{"compound": "tetragonal NbZrAs", "space_group": "P4/nmm", "method": "r2SCAN", "net magnetic moment μ [μB per atom]": 0.00}
{"compound": "rhombohedral FeScH7", "space_group": "R3m", "method": "PBE", "net magnetic moment μ [μB per atom]": 0.00}